First-principles data

r2SCAN + spin-orbit coupling run on Cs₂BaTa₂O₇ in I4/mmm, tetragonal finished: valence spin splitting = 0.00 meV, valence spin splitting coefficient α = 0.00 eV Å, conduction spin splitting = 0.00 meV, conduction spin splitting coefficient α = 0.00 eV Å
r2SCAN + spin-orbit coupling run on orthorhombic Cd₂SnO₄ finished: valence spin splitting = 0.00 meV, valence spin splitting coefficient α = 0.00 eV Å, conduction spin splitting = 0.00 meV, conduction spin splitting coefficient α = 0.00 eV Å
r2SCAN + spin-orbit coupling run on BaLaBi₂Se₆ in P2₁/c, monoclinic finished: valence spin splitting = 0.00 meV, valence spin splitting coefficient α = 0.00 eV Å, conduction spin splitting = 0.00 meV, conduction spin splitting coefficient α = 0.00 eV Å
r2SCAN + spin-orbit coupling run on NaAc(CO₃)₂ in Pmc2₁, orthorhombic finished: valence spin splitting = 0.00 meV, conduction spin splitting = 0.00 meV
r2SCAN + spin-orbit coupling run on MgThN₂ in Pnma, orthorhombic finished: valence spin splitting = 0.00 meV, valence spin splitting coefficient α = 0.00 eV Å, conduction spin splitting = 0.00 meV, conduction spin splitting coefficient α = 0.00 eV Å
r2SCAN + spin-orbit coupling run on ZnPtO₃ in R3̄, rhombohedral finished: valence spin splitting = 0.00 meV, valence spin splitting coefficient α = 0.00 eV Å, conduction spin splitting = 0.00 meV, conduction spin splitting coefficient α = 0.00 eV Å
r2SCAN + spin-orbit coupling run on BaBe₂CdH₈ in P3̄m1, trigonal finished: valence spin splitting = 0.00 meV, valence spin splitting coefficient α = 0.00 eV Å, conduction spin splitting = 0.00 meV, conduction spin splitting coefficient α = 0.00 eV Å
r2SCAN + spin-orbit coupling run on C₅H₇Cl₂N₅O in Pnma, orthorhombic finished: valence spin splitting = 0.00 meV, valence spin splitting coefficient α = 0.00 eV Å, conduction spin splitting = 0.00 meV, conduction spin splitting coefficient α = 0.00 eV Å
r2SCAN + spin-orbit coupling run on Al₂SnOCl₆ in P2₁/c, monoclinic finished: valence spin splitting = 0.00 meV, valence spin splitting coefficient α = 0.00 eV Å, conduction spin splitting = 0.00 meV, conduction spin splitting coefficient α = 0.00 eV Å
r2SCAN + spin-orbit coupling run on NaGaH₃ in P2₁/c, monoclinic finished: valence spin splitting = 0.00 meV, valence spin splitting coefficient α = 0.00 eV Å, conduction spin splitting = 0.00 meV, conduction spin splitting coefficient α = 0.00 eV Å
r2SCAN + spin-orbit coupling run on PbCdOF₂ in Cmcm, orthorhombic finished: valence spin splitting = 0.00 meV, valence spin splitting coefficient α = 0.00 eV Å, conduction spin splitting = 0.00 meV, conduction spin splitting coefficient α = 0.00 eV Å
r2SCAN + spin-orbit coupling run on Y₃Ag₄ScS₈ in R3̄m, rhombohedral finished: valence spin splitting = 0.00 meV, valence spin splitting coefficient α = 0.00 eV Å, conduction spin splitting = 0.00 meV, conduction spin splitting coefficient α = 0.00 eV Å
r2SCAN + spin-orbit coupling run on CsYZnBr6 in P312 finished: valence spin splitting = 5 meV, conduction spin splitting = 0.00 meV
r2SCAN + spin-orbit coupling run on Y₂HfO₅ in Pnma, orthorhombic finished: valence spin splitting = 0.00 meV, valence spin splitting coefficient α = 0.00 eV Å, conduction spin splitting = 0.00 meV, conduction spin splitting coefficient α = 0.00 eV Å
r2SCAN + spin-orbit coupling run on KHgAuS2 in P2/c finished: valence spin splitting = 0.00 meV, valence spin splitting coefficient α = 0.00 eV Å, conduction spin splitting = 0.00 meV, conduction spin splitting coefficient α = 0.00 eV Å
r2SCAN + spin-orbit coupling run on RbGaAl₂Br₈ in R3̄, rhombohedral finished: valence spin splitting = 0.00 meV, valence spin splitting coefficient α = 0.00 eV Å, conduction spin splitting = 0.00 meV, conduction spin splitting coefficient α = 0.00 eV Å
r2SCAN + spin-orbit coupling run on Tl5LaSe4 in C2/m finished: valence spin splitting = 0.00 meV, valence spin splitting coefficient α = 0.00 eV Å, conduction spin splitting = 0.00 meV, conduction spin splitting coefficient α = 0.00 eV Å
r2SCAN + spin-orbit coupling run on CsTl₂LaF₆ in R3, rhombohedral finished: valence spin splitting = 0.00 meV, conduction spin splitting = 7 meV, conduction spin splitting coefficient α = 0.20 eV Å
r2SCAN + spin-orbit coupling run on β-InSe finished: valence spin splitting = 0.00 meV, valence spin splitting coefficient α = 0.00 eV Å, conduction spin splitting = 0.00 meV, conduction spin splitting coefficient α = 0.00 eV Å
r2SCAN + spin-orbit coupling run on NaRhGeO4 in Imma finished: valence spin splitting = 0.00 meV, valence spin splitting coefficient α = 0.00 eV Å, conduction spin splitting = 0.00 meV, conduction spin splitting coefficient α = 0.00 eV Å
r2SCAN + spin-orbit coupling run on C₁₁H₂₀Cl₃NO₃ in P2₁, monoclinic finished: valence spin splitting = 0.00 meV, conduction spin splitting = 2 meV
r2SCAN + spin-orbit coupling run on RbNaI₂ in R3̄m, rhombohedral finished: valence spin splitting = 0.00 meV, valence spin splitting coefficient α = 0.00 eV Å, conduction spin splitting = 0.00 meV, conduction spin splitting coefficient α = 0.00 eV Å
r2SCAN + spin-orbit coupling run on Hf₃ZrS₈ in R3̄m, rhombohedral finished: valence spin splitting = 0.00 meV, valence spin splitting coefficient α = 0.00 eV Å, conduction spin splitting = 0.00 meV, conduction spin splitting coefficient α = 0.00 eV Å
r2SCAN + spin-orbit coupling run on RbK₂BiBr₆ in R3, rhombohedral finished: valence spin splitting = 17 meV, valence spin splitting coefficient α = 0.12 eV Å, conduction split off energy = 1.69 eV, conduction spin splitting = 42 meV, conduction spin splitting coefficient α = 0.19 eV Å